DFT results

formula & symmetry & theory & formation energy [eV per atom] \\
\hline
CaSn3Se4 & Cmmm & r2SCAN+rVV10 & -0.88 \\